First-principles data

KAlSi (No. 216)
functional: PET-OMat-S (machine-learned potential)
lowest zone-centre optic mode frequency (negative when imaginary): 212.1 cm-1